Compound, Symmetry, Case, Theory, Remark, Result
Cd2HgSeTe2, P3m1, -, Stillinger-Weber (force field), -, C44 18.13 GPa; νH 0.308
monoclinic As7 Ga2 In5, Cm, "Sn_Ga center (site 1 of 2), on 1 of 6 sublattice sites", r²SCAN, -, a-axis length 7.385 Å; lattice parameter b 4.267 Å; cell parameter along the c axis 24.38 Å; mean distance between the dopant and its 4 nearest neighbours 2.710 Å; volumetric strain based on volume per atom 1.655 %
hexagonal Bi1 K1 Sr1, P6_3/mmc, -, PBEsol, without LO-TO splitting, highest optical phonon frequency at Γ 141 cm^-1
cubic Ag1 Au1 Mg1 Ti1, F-43m, "Li_Ag center, on 1 of 8 sublattice sites", HSE06, -, substitution energy 0.01 eV